Simulation summary

Q: What does r2SCAN with HSE06 band edges give for Ni3Ge on AlGaAs2(001) (remark: this method failed its lab check)?
A: The Schottky barrier Φn is 0.82 eV and the Schottky barrier Φp is 0.92 eV.

Q: What does r2SCAN give for CoSn2 deposited on Ge (100)?
A: The interfacial energy σ is 0.72 J/m².

Task: estimate the r2SCAN+rVV10 result for cubic C (111)/TiC (100) (remark: an idealized interface; this method failed its lab check).
Answer: reciprocal of the relaxed-ion interface capacitance per unit area -3.5 m²/F and EOT increase with ions allowed to relax -1.2 angstrom

Q: What does r2SCAN give for Ti2AlC deposited on 6H-SiC (000-1)?
A: The interfacial energy σ is -1.02 J/m².